r2SCAN run on YCuAs (space group P-6m2) finished: resistivity times mean free path, ρλ (in the basal plane) = 16.58 10⁻¹⁶ Ω m², resistivity times mean free path, ρλ (along c) = 16.64 10⁻¹⁶ Ω m²